Formula; Case; Method; Remark; Result
tetragonal (P42/nmc) Hf0.5Zr0.5O2 with Dy on 18.8% of the cation sites and compensating vacancies on 4.69% of the O sites; stress-free, one quasi-random Hf13Zr13Dy6O61 cell; r²SCAN; "the same calculation in r2SCAN+rVV10 missed its lab check; the tetragonal cell is distorted, and is tetragonal only on average; nearer to cubic than to tetragonal"; "mean static permittivity (at fixed strain) 30.9; lowest principal static permittivity (at fixed strain) 27.2; middle principal static permittivity (at fixed strain) 28.1; highest principal static permittivity (at fixed strain) 37.3"
P21/c monoclinic ZrO2 with cation-site La (12.5%) and anion-site F (6.25%); zero external stress, random alloy modelled by one Zr28La4O60F4 SQS; PBEsol; -; "mean static permittivity (at fixed strain) 21.5; lowest principal static permittivity (at fixed strain) 19.4; middle principal static permittivity (at fixed strain) 21.2; highest principal static permittivity (at fixed strain) 23.8"
polar orthorhombic (Pca21) HfO2 with Ce on 6.25% of the cation sites; (001) film at 0% biaxial strain, one quasi-random Hf30Ce2O64 cell; LDA; not checked against measurements; "mean static permittivity (at fixed strain) 22.4; static permittivity normal to the film (at fixed strain) 22.6; mean optical permittivity 5.34; static permittivity along the long axis a (at fixed strain) 20.0; static permittivity along b (at fixed strain) 24.5; static permittivity along the polar axis c (at fixed strain) 22.6"
polar orthorhombic (Pca21) ZrO2 with Se on 1.56% of the anion sites; no external stress, supercell composition Zr32O63Se; PBEsol; -; "mean static permittivity (at fixed strain) 27.1; static permittivity along the long axis a (at fixed strain) 23.5; static permittivity along b (at fixed strain) 29.9; static permittivity along the polar axis c (at fixed strain) 28.0"
vacancy-compensated, anion-doped Pca2₁ ZrO2 with N on 6.25% of anion sites and 3.12% of O sites empty; no external stress, supercell composition Zr32O58N4; r2SCAN+rVV10; "the polar phase is strongly distorted; a more distorted form of the stress-free polar phase is lower"; "mean static permittivity (at fixed strain) 27.8; static permittivity along the long axis a (at fixed strain) 22.2; static permittivity along b (at fixed strain) 29.6; static permittivity along the polar axis c (at fixed strain) 31.5"
Ca-doped polar orthorhombic Hf0.5Zr0.5O2 (Pca2₁) with Ca on 3.12% of cation sites and charge-compensating vacancies on 1.56% of O sites; (111) film, εxx = εyy = +2%, single SQS cell (Zr16Hf15CaO63); r²SCAN; not checked against measurements; "mean static permittivity (at fixed strain) 26.7; static permittivity normal to the film (at fixed strain) 25.5; mean optical permittivity 4.80; static permittivity along the long axis a (at fixed strain) 21.8; static permittivity along b (at fixed strain) 28.5; static permittivity along the polar axis c (at fixed strain) 29.6"
monoclinic (P21/c) ZrO2 with Y on 6.25% of the cation sites and compensating vacancies on 1.56% of the O sites; clamped to the polar phase's (111) plane at +3% biaxial strain, in its own lowest orientation, one quasi-random Zr30Y2O63 cell; r2SCAN+rVV10; not checked against measurements; "mean static permittivity (at fixed strain) 20.9; static permittivity normal to the film (at fixed strain, with its long axis at about 55° to the film's normal, its twofold axis at about 55° to the film's normal and the normal within its obtuse angle) 20.9; mean optical permittivity 4.90; lowest principal static permittivity (at fixed strain) 17.7; middle principal static permittivity (at fixed strain) 21.9; highest principal static permittivity (at fixed strain) 23.2"
P21/c monoclinic phase of Hf0.5Zr0.5O2 with Y dopants on 6.25% of cation sites and Ta co-dopants on 6.25%; Hf14Zr14Y2Ta2O64 SQS supercell, one configuration, matched to the polar phase's (001) plane at +2% biaxial strain, own lowest-energy orientation; LDA; not checked against measurements; "mean static permittivity (at fixed strain) 18.7; static permittivity normal to the film (at fixed strain, with its long axis in the film's plane and its twofold axis in the film's plane) 21.5; mean optical permittivity 5.13; lowest principal static permittivity (at fixed strain) 15.6; middle principal static permittivity (at fixed strain) 19.1; highest principal static permittivity (at fixed strain) 21.5"